Calculated properties

compound, symmetry, functional, result
SrB2O6H4, #15, r2SCAN, shortest H–O distance 0.97 Å; shortest B–O distance 1.45 Å; shortest Sr–O distance 2.48 Å
U2K3CsTe6, #12, r²SCAN+rVV10, mean atomic volume 39 Å3/atom
Pd8Ba2P, #38, r2SCAN, ratio of absorption cross-section to particle volume for a small sphere suspended in water at wavelengths of 400 to 700 nm 18 μm²/μm³; ratio of absorption cross-section to particle volume for a small sphere suspended in water at wavelengths of 700 to 1350 nm 5.7 μm²/μm³
Mn3Cu3Se8, #166, r2SCAN, Cu 3d partial density of states at the Fermi level per eV per Cu atom 0.48; Mn 3d partial density of states at the Fermi level per eV per Mn atom 0.37; Se 4p partial density of states at the Fermi level per eV per Se atom 0.65
AgZn4In, F-43m, r2SCAN, D(EF) 0.22 per eV per atom
AgNi3La2Si4, #115, r2SCAN, (ρλ)_max (worst transport axis) 23.3 ×10⁻¹⁶ Ω m²
Sn3CaTe4, #65, r²SCAN+rVV10, incompressibility 45 GPa
BaAsO3, #1, r2SCAN, incompressibility 27 GPa